DFT results

According to HSE, Hf on Ga's site next to Mg on Ga's site in β-Ga2O3 (C2/m) (in its lowest form at each charge) (remark: not checked against measurements) has a lowest eigenvalue of the elastic dipole tensor in charge state 0 (positive for lattice expansion) of 11.1 eV, a second-largest principal component of the elastic dipole tensor for charge state 0 (positive if the defect expands the lattice) of 12.4 eV and a P1 in the 0 charge state (elastic dipole principal values ordered P1 ≥ P2 ≥ P3, positive for dilatation of the crystal) of 12.8 eV. According to DD-r²SCAN, titanium substituting for magnesium complexed with sodium substituting for magnesium (TiMg–NaMg) in rocksalt MgO (in its lowest form at each charge) (remark: the supercell may bias an open shell's anisotropy; not checked against measurements) has a lowest eigenvalue of the elastic dipole tensor in charge state 0 (positive for lattice expansion) of 5.6 eV, a second-largest principal component of the elastic dipole tensor for charge state 0 (positive if the defect expands the lattice) of 7.0 eV and a P1 in the 0 charge state (elastic dipole principal values ordered P1 ≥ P2 ≥ P3, positive for dilatation of the crystal) of 7.9 eV. At the r²SCAN level, Zn on Ga's site next to interstitial Be in wurtzite GaN (P63mc) (in its lowest form at each charge) (remark: not checked against measurements) shows a min eig(Pij), elastic dipole tensor, q = +1, EF − E_VBM = 0 (positive for expansion) of 6.6 eV, a middle principal elastic dipole moment at charge +1, Fermi level at VBM (sign convention: positive expands the crystal) of 7.5 eV and a largest principal value of the elastic dipole tensor in charge state +1 with the Fermi level at the VBM (positive for lattice expansion) of 10.7 eV. At the r²SCAN level, a substitutional tellurium dopant complexed with a substitutional nitrogen dopant (TeSi–NSi) in diamond cubic Si (Fd-3m, #227) (in its lowest form at each charge) shows a min eig(Pij), elastic dipole tensor, q = +1, EF − E_VBM = 0 (positive for expansion) of -12.7 eV, a middle principal elastic dipole moment at charge +1, Fermi level at VBM (sign convention: positive expands the crystal) of -12.7 eV and a largest principal value of the elastic dipole tensor in charge state +1 with the Fermi level at the VBM (positive for lattice expansion) of 9.2 eV. According to HSE, an interstitial oxygen atom complexed with titanium substituting for silicon (O_i–Ti_Si) in 4H-SiC (in its lowest form at each charge) (remark: not checked against measurements) has a lowest eigenvalue of the elastic dipole tensor in charge state 0 (positive for lattice expansion) of 12.6 eV, a second-largest principal component of the elastic dipole tensor for charge state 0 (positive if the defect expands the lattice) of 16.4 eV and a P1 in the 0 charge state (elastic dipole principal values ordered P1 ≥ P2 ≥ P3, positive for dilatation of the crystal) of 35.3 eV. According to DD-r²SCAN, Cu on Ga's site next to N on As's site in zinc-blende GaAs (F-43m) (in its lowest form at each charge) has a min eig(Pij), elastic dipole tensor, q = -2, EF − E_VBM = 0 (positive for expansion) of -16.0 eV, a middle principal elastic dipole moment at charge -2, Fermi level at VBM (sign convention: positive expands the crystal) of -16.0 eV and a largest principal value of the elastic dipole tensor in charge state -2 with the Fermi level at the VBM (positive for lattice expansion) of -13.9 eV. At the r²SCAN level, phosphorus substituting for silicon complexed with carbon substituting for nitrogen (PSi–CN) in sinoite (Si2N2O) (in its lowest form at each charge) (remark: the supercell may bias an open shell's anisotropy; not checked against measurements) shows a min eig(Pij), elastic dipole tensor, q = +1, EF − E_VBM = 0 (positive for expansion) of -6.0 eV, a middle principal elastic dipole moment at charge +1, Fermi level at VBM (sign convention: positive expands the crystal) of -1.1 eV and a largest principal value of the elastic dipole tensor in charge state +1 with the Fermi level at the VBM (positive for lattice expansion) of -0.8 eV. At the DD-r²SCAN level, Si on Hf's site next to a vacancy of Hf in HfSiO4 (I41/amd) (in its lowest form at each charge) (remark: the supercell may bias an open shell's anisotropy; not checked against measurements) shows a lowest eigenvalue of the elastic dipole tensor in charge state 0 (positive for lattice expansion) of -3.6 eV, a second-largest principal component of the elastic dipole tensor for charge state 0 (positive if the defect expands the lattice) of 8.2 eV and a P1 in the 0 charge state (elastic dipole principal values ordered P1 ≥ P2 ≥ P3, positive for dilatation of the crystal) of 21.2 eV. At the r²SCAN level, yttrium substituting for hafnium complexed with carbon substituting for oxygen (YHf–CO) in HfO2 (Pca21, #29) (in its lowest form at each charge) (remark: not checked against measurements) shows a min eig(Pij), elastic dipole tensor, q = +1, EF − E_VBM = 0 (positive for expansion) of 8.5 eV, a middle principal elastic dipole moment at charge +1, Fermi level at VBM (sign convention: positive expands the crystal) of 15.4 eV and a largest principal value of the elastic dipole tensor in charge state +1 with the Fermi level at the VBM (positive for lattice expansion) of 23.7 eV. According to HSE, an interstitial hydrogen atom complexed with silver substituting for zinc (H_i–Ag_Zn) in cubic ZnS (in its lowest form at each charge) (remark: not checked against measurements) has a min eig(Pij), elastic dipole tensor, q = +1, EF − E_VBM = 0 (positive for expansion) of 4.4 eV, a middle principal elastic dipole moment at charge +1, Fermi level at VBM (sign convention: positive expands the crystal) of 10.0 eV and a largest principal value of the elastic dipole tensor in charge state +1 with the Fermi level at the VBM (positive for lattice expansion) of 10.6 eV. According to HSE, nitrogen substituting for oxygen complexed with carbon substituting for oxygen (NO–CO) in α-Al2O3 (R-3c, #167) (in its lowest form at each charge) (remark: the spin is unsure; the supercell may bias an open shell's anisotropy; not checked against measurements) has a min eig(Pij), elastic dipole tensor, q = +1, EF − E_VBM = 0 (positive for expansion) of 3.2 eV, a middle principal elastic dipole moment at charge +1, Fermi level at VBM (sign convention: positive expands the crystal) of 12.5 eV and a largest principal value of the elastic dipole tensor in charge state +1 with the Fermi level at the VBM (positive for lattice expansion) of 18.1 eV. At the GGA-PBEsol level, an interstitial tin atom (Sn_i) in zincblende BN (in the lowest form on its migration path) (remark: a rival form or path lies close; not checked against measurements) shows a min eig(Pij), elastic dipole tensor, q = +2, EF − E_VBM = 0 (positive for expansion) of 50.0 eV, a middle principal elastic dipole moment at charge +2, Fermi level at VBM (sign convention: positive expands the crystal) of 56.9 eV and a largest principal value of the elastic dipole tensor in charge state +2 with the Fermi level at the VBM (positive for lattice expansion) of 85.4 eV. According to HSE, interstitial S in anatase TiO2 (I41/amd) (in the lowest form on its migration path) (remark: not checked against measurements) has a min eig(Pij), elastic dipole tensor, q = +2, EF − E_VBM = 0 (positive for expansion) of 10.8 eV, a middle principal elastic dipole moment at charge +2, Fermi level at VBM (sign convention: positive expands the crystal) of 19.3 eV and a largest principal value of the elastic dipole tensor in charge state +2 with the Fermi level at the VBM (positive for lattice expansion) of 22.1 eV. At the r²SCAN level, gallium substituting for silicon complexed with carbon substituting for silicon (GaSi–CSi) in α-quartz SiO2 (in its lowest form at each charge) (remark: the supercell may bias an open shell's anisotropy; not checked against measurements) shows a lowest eigenvalue of the elastic dipole tensor in charge state 0 (positive for lattice expansion) of -5.3 eV, a second-largest principal component of the elastic dipole tensor for charge state 0 (positive if the defect expands the lattice) of -0.5 eV and a P1 in the 0 charge state (elastic dipole principal values ordered P1 ≥ P2 ≥ P3, positive for dilatation of the crystal) of 6.7 eV. At the HSE level, a vacancy complexed with a substitutional bismuth dopant (VGe–BiGe) in diamond-cubic Ge (in its lowest form at each charge) shows a lowest eigenvalue of the elastic dipole tensor in charge state 0 (positive for lattice expansion) of -5.5 eV, a second-largest principal component of the elastic dipole tensor for charge state 0 (positive if the defect expands the lattice) of -0.3 eV and a P1 in the 0 charge state (elastic dipole principal values ordered P1 ≥ P2 ≥ P3, positive for dilatation of the crystal) of 0.7 eV. According to HSE, interstitial Pd in wurtzite BeO (P63mc) (in the lowest form on its migration path) (remark: not checked against measurements) has a lowest eigenvalue of the elastic dipole tensor in charge state 0 (positive for lattice expansion) of 25.0 eV, a second-largest principal component of the elastic dipole tensor for charge state 0 (positive if the defect expands the lattice) of 31.5 eV and a P1 in the 0 charge state (elastic dipole principal values ordered P1 ≥ P2 ≥ P3, positive for dilatation of the crystal) of 39.9 eV. At the HSE level, chromium substituting for germanium (CrGe) in rutile GeO2 (in its lowest form at each charge) (remark: the supercell may bias an open shell's anisotropy; not checked against measurements) shows a min eig(Pij), elastic dipole tensor, q = -1, EF − E_VBM = 0 (positive for expansion) of 2.0 eV, a middle principal elastic dipole moment at charge -1, Fermi level at VBM (sign convention: positive expands the crystal) of 6.8 eV and a largest principal value of the elastic dipole tensor in charge state -1 with the Fermi level at the VBM (positive for lattice expansion) of 7.2 eV. According to HSE, zirconium substituting for aluminum complexed with calcium substituting for aluminum (ZrAl–CaAl) in 2H-AlN (in its lowest form at each charge) (remark: not checked against measurements) has a lowest eigenvalue of the elastic dipole tensor in charge state 0 (positive for lattice expansion) of 19.7 eV, a second-largest principal component of the elastic dipole tensor for charge state 0 (positive if the defect expands the lattice) of 31.3 eV and a P1 in the 0 charge state (elastic dipole principal values ordered P1 ≥ P2 ≥ P3, positive for dilatation of the crystal) of 31.4 eV. According to DD-r²SCAN, niobium substituting for zirconium complexed with germanium substituting for zirconium (NbZr–GeZr) in baddeleyite (ZrO2) (in its lowest form at each charge) (remark: not checked against measurements) has a min eig(Pij), elastic dipole tensor, q = -1, EF − E_VBM = 0 (positive for expansion) of 1.2 eV, a middle principal elastic dipole moment at charge -1, Fermi level at VBM (sign convention: positive expands the crystal) of 6.8 eV and a largest principal value of the elastic dipole tensor in charge state -1 with the Fermi level at the VBM (positive for lattice expansion) of 7.9 eV. At the HSEsol level, F on O's site next to La on Zr's site in ZrSiO4 (I41/amd) (in its lowest form at each charge) (remark: not checked against measurements) shows a lowest eigenvalue of the elastic dipole tensor in charge state 0 (positive for lattice expansion) of 22.3 eV, a second-largest principal component of the elastic dipole tensor for charge state 0 (positive if the defect expands the lattice) of 24.1 eV and a P1 in the 0 charge state (elastic dipole principal values ordered P1 ≥ P2 ≥ P3, positive for dilatation of the crystal) of 27.3 eV. At the HSE level, titanium substituting for silicon complexed with phosphorus substituting for silicon (TiSi–PSi) in β-Si3N4 (in its lowest form at each charge) (remark: the supercell may bias an open shell's anisotropy; not checked against measurements) shows a min eig(Pij), elastic dipole tensor, q = -2, EF − E_VBM = 0 (positive for expansion) of 12.9 eV, a middle principal elastic dipole moment at charge -2, Fermi level at VBM (sign convention: positive expands the crystal) of 13.6 eV and a largest principal value of the elastic dipole tensor in charge state -2 with the Fermi level at the VBM (positive for lattice expansion) of 27.7 eV. According to HSE, niobium substituting for tin complexed with aluminum substituting for tin (NbSn–AlSn) in rutile SnO2 (P42/mnm, #136) (in its lowest form at each charge) (remark: the supercell may bias an open shell's anisotropy; not checked against measurements) has a min eig(Pij), elastic dipole tensor, q = +1, EF − E_VBM = 0 (positive for expansion) of -17.0 eV, a middle principal elastic dipole moment at charge +1, Fermi level at VBM (sign convention: positive expands the crystal) of -16.7 eV and a largest principal value of the elastic dipole tensor in charge state +1 with the Fermi level at the VBM (positive for lattice expansion) of -3.3 eV. According to HSE, an interstitial hydrogen atom complexed with tin substituting for indium (H_i–Sn_In) in zincblende InP (in its lowest form at each charge) has a lowest eigenvalue of the elastic dipole tensor in charge state 0 (positive for lattice expansion) of 1.9 eV, a second-largest principal component of the elastic dipole tensor for charge state 0 (positive if the defect expands the lattice) of 1.9 eV and a P1 in the 0 charge state (elastic dipole principal values ordered P1 ≥ P2 ≥ P3, positive for dilatation of the crystal) of 7.9 eV. According to DD-r²SCAN, a lanthanum-site vacancy complexed with hafnium substituting for aluminum (VLa–HfAl) in rhombohedral perovskite LaAlO3 (in its lowest form at each charge) (remark: rough, as the host's stress is far from linear; the supercell may bias an open shell's anisotropy; not checked against measurements) has a min eig(Pij), elastic dipole tensor, q = -1, EF − E_VBM = 0 (positive for expansion) of 8.2 eV, a middle principal elastic dipole moment at charge -1, Fermi level at VBM (sign convention: positive expands the crystal) of 24.1 eV and a largest principal value of the elastic dipole tensor in charge state -1 with the Fermi level at the VBM (positive for lattice expansion) of 25.2 eV.